Compound  Space group  System  Method  c-axis lattice thermal conductivity at room temperature (BTE, PBEsol) [W/m-K]  experiment
Y2W3O12  #2  temperature: 300  GGA-PBEsol  1.29  -
Cu4TiSe4  #215  temperature: 300  GGA-PBEsol  4.00  -
Zn2AuInTe4  #121  temperature: 300  GGA-PBEsol  1.56  -
KGaV2O7  #14  temperature: 300  GGA-PBEsol  1.43  -
Pb2GeTa4O13  #4  temperature: 300  GGA-PBEsol  1.11  -
MgZn2Sb3  #14  temperature: 300  GGA-PBEsol  0.82  -
Cu2O  Pn-3m  temperature: 300, grain: 50  GGA-PBEsol  2.92  thermal conductivity 5.58 W/(m K) (cuprite, 299 K)
TiGe2O6  P42/mnm  temperature: 300, grain: 20  GGA-PBEsol  17.98  -
KAlO2  Pna21  temperature: 300  GGA-PBEsol  2.26  -
chalcopyrite BeSnP2  -  temperature: 300  GGA-PBEsol  29.21  -
Ag2MgGeTe4  #82  temperature: 300  GGA-PBEsol  1.07  -
Sr4PtAs2  I-42d  temperature: 300  GGA-PBEsol  1.16  -